Simulation summary

Compound & Symmetry & Case & Functional & Remark & Result \\
\hline
wurtzite GaN & P63mc & Mn on Ga's site next to a vacancy of Ga, charge +2, spin 5/2, about Cs symmetry, nucleus: Ga with 4 N at 1.93 to 1.95 Å, 6.11 Å from the atom with the most spin, mean of 2 alike & HSE06 & a state with opposed spins is lower; the ground state is unsure & C$_Q$(⁶⁹Ga) 12.1 MHz; asymmetry of the EFG tensor 0.08; Voronoi spin population of the atom -0.004 electrons; atomic s spin population ρ$_s$ (PAW sphere) -0.006 electrons; p-orbital spin population in the atom's PAW sphere -0.011 electrons; atomic d spin population ρ$_d$ (PAW sphere) 0.009 electrons \\
β-gallium oxide & C2/m & complex formed by a Ga monovacancy and Ti on the Ga site, charge +1, spin 1/2, on the Ga site with 4 O at a mean 1.84 Å and the Ga site with 4 O at a mean 1.84 Å, about C2 symmetry, nucleus: Ga with 4 O at 1.82 to 1.87 Å, 3.53 Å from the atom with the most spin, mean of 2 alike & HSE06 & the ground state is unsure; may be spin-contaminated & C$_Q$(⁶⁹Ga) -24.2 MHz; asymmetry of the EFG tensor 0.41; Voronoi spin population of the atom 0.004 electrons; atomic s spin population ρ$_s$ (PAW sphere) 0.003 electrons; p-orbital spin population in the atom's PAW sphere 0.006 electrons; atomic d spin population ρ$_d$ (PAW sphere) -0.003 electrons \\
aluminum nitride (AlN) & - & complex formed by the H interstitial and Ga on the Al site, charge 0, spin 1/2, about Cs symmetry, nucleus: Ga with 4 N at 1.94 to 1.95 Å, part of the defect, 2.46 Å from the atom with the most spin & r²SCAN on HSE06 geometries & this charge is never the stable one; the sign means little, as η is near 1 & C$_Q$(⁶⁹Ga) -3.17 MHz \\
rutile tin dioxide & P4$_2$/mnm & complex formed by In on the Sn site and Ga on the Sn site, charge -1, spin 1/2, about Cs symmetry, nucleus: Ga with 6 O at 1.91 to 2.13 Å, part of the defect, 2.13 Å from the atom with the most spin & DD-PBE0 on HSE06 geometries & - & C$_Q$(⁶⁹Ga) -8.92 MHz; Voronoi spin population of the atom -0.007 electrons \\
rutile titanium dioxide & - & complex formed by an O monovacancy and Ga on the Ti site, charge +2, spin 1/2, about C1 symmetry, nucleus: Ga with 5 O at 1.84 to 2.02 Å, part of the defect, 2.02 Å from the atom with the most spin & PBEsol on HSE06 geometries & - & C$_Q$(⁶⁹Ga) 23.4 MHz; Voronoi spin population of the atom -0.007 electrons \\
α-Al2O3 & R-3c & F on O's site next to Ga on Al's site, charge 0, spin 1/2, about C1 symmetry, nucleus: Ga with 5 O at 1.93 to 2.25 Å, part of the defect and with the most spin & PBEsol on HSE06 geometries & this charge is never the stable one & C$_Q$(⁶⁹Ga) 13.1 MHz; Voronoi spin population of the atom 0.430 electrons \\
zinc oxide (ZnO) & - & complex formed by Ga on the Zn site and Cu on the Zn site, charge +1, spin 1/2, about C1 symmetry, nucleus: Ga with 4 O at 1.84 to 1.87 Å, part of the defect, 3.37 Å from the atom with the most spin & HSE06 & - & C$_Q$(⁶⁹Ga) -7.43 MHz; asymmetry of the EFG tensor 0.55; Voronoi spin population of the atom 0.000 electrons \\
monoclinic zirconia & - & complex formed by Ti on the Zr site and Ga on the Zr site, charge 0, spin 1/2, about C1 symmetry, nucleus: Ga with 4 O at 1.90 to 1.99 Å, part of the defect, 2.61 Å from the atom with the most spin & DD-PBE0 on HSE06 geometries & a lower, rearranged state exists & C$_Q$(⁶⁹Ga) 25.8 MHz; Voronoi spin population of the atom -0.004 electrons \\